First-principles data

[ωB97M-V with measured sublimation enthalpies] reaction Ru(acac)2(CO)2(g) + 2 CH3CH2OH(g) → Ru(s) + 2 CH3CHO(g) + 9/2 C2H4(g) + 3 CO2(g), acac: acetylacetonate (remark: this method missed its lab check): change in enthalpy on reaction, ΔH, at 298 K = 2.87 eV
[ωB97M-V with measured sublimation enthalpies and rev-vdW-DF2's formation energy of the solid] overall reaction Ni(CH2CHCH2)2(g) + 2 SiH3N(CH3)2(g) = NiSi2(s) + 2 CH3NCH2(g) + 3 C2H2(g) + 6 H2(g) (remark: this method missed its lab check): change in enthalpy on reaction, ΔH, at 298 K = 6.27 eV
[ωB97M-V with measured sublimation enthalpies] the reaction Rh(cod)Cp(g) + 26 H2O(g) → Rh(s) + 13 CO2(g) + 69/2 H2(g), cod: 1,5-cyclooctadiene (remark: this method missed its lab check): change in enthalpy on reaction, ΔH, at 298 K = 10.38 eV
[ωB97M-V with measured sublimation enthalpies] reaction Mo((CH3)3CN)2Cl2(g) + 1/2 N2H4(g) → Mo(s) + 2 CH3C(CH2)CH3(g) + H2(g) + 3/2 N2(g) + 2 HCl(g) (remark: this method missed its lab check): change in enthalpy on reaction, ΔH, at 298 K = 0.42 eV
[ωB97M(2) with measured sublimation enthalpies] reaction IrCl(CO)3(g) + 1/4 Si2H6(g) → Ir(s) + 1/2 SiCl2(g) + 3 CO(g) + 3/4 H2(g) (remark: the same calculation in ωB97M-V missed its lab check): change in enthalpy on reaction, ΔH, at 298 K = 1.73 eV
[CCSD(T) with measured sublimation enthalpies and rev-vdW-DF2's formation energy of the solid] reaction Ru(tmm)(CO)3(g) + 20/3 [Al(CH3)2Cl]2(g) + 4/3 H2(g) → RuAl2(s) + 14/3 AlH(CH3)2(g) + 20/3 Al(CH3)Cl2(g) + 2 C2H2(g) + 3 CO(g) + 32/3 CH3(g), tmm: trimethylenemethane: change in enthalpy on reaction, ΔH, at 298 K = 33.36 eV
[ωB97M(2) with measured sublimation enthalpies and rev-vdW-DF2's formation energy of the solid] reaction MoOCl4(g) + 5 SiH3Cl(g) → MoSi2(s) + 2 SiCl2(g) + SiO(g) + 5 H2(g) + 5 HCl(g) (remark: the same calculation in ωB97M-V missed its lab check): change in enthalpy on reaction, ΔH, at 298 K = 2.68 eV
[ωB97M(2) with measured sublimation enthalpies and rev-vdW-DF2's formation energy of the solid] overall reaction TiBr4(g) + 4 SiH2I2(g) = TiSi2(s) + 2 SiI2(g) + 4 HBr(g) + 4 HI(g) (remark: the same calculation in ωB97M-V missed its lab check): change in enthalpy on reaction, ΔH, at 298 K = 7.85 eV
[CCSD(T) with measured sublimation enthalpies and rev-vdW-DF2's formation energy of the solid] the reaction Pt(acac)2(g) + SiH4(g) → PtSi(s) + 2 CH3C(O)CHCCH2(g) + H2(g) + 2 H2O(g), acac: acetylacetonate: change in enthalpy on reaction, ΔH, at 298 K = 0.07 eV
[ωB97M-V with measured sublimation enthalpies and rev-vdW-DF2's formation energy of the solid] reaction TiBr4(g) + 5/2 [AlCl3]2(g) + 7/2 H2(g) → TiAl(s) + 4 AlBrCl2(g) + 7 HCl(g) (remark: this method missed its lab check): change in enthalpy on reaction, ΔH, at 298 K = 9.33 eV
[ωB97M(2) with measured sublimation enthalpies and rev-vdW-DF2's formation energy of the solid] reaction Rh(C2H4)2Cp(g) + 2 AlH(CH3)2(g) → RhAl(s) + AlCp(g) + 1/3 CH2CHCCH(g) + 2 C2H4(g) + H2(g) + 8/3 CH4(g) (remark: the same calculation in ωB97M-V missed its lab check): change in enthalpy on reaction, ΔH, at 298 K = -2.11 eV
[CCSD(T) with measured sublimation enthalpies and rev-vdW-DF2's formation energy of the solid] reaction 3 Pt(CH2CHCH2)2(g) + SiH2Cl2(g) → Pt3Si(s) + 3 CH3CHCH2(g) + 3/2 C2H4(g) + 3 C2H2(g) + 2 HCl(g): change in enthalpy on reaction, ΔH, at 298 K = 0.78 eV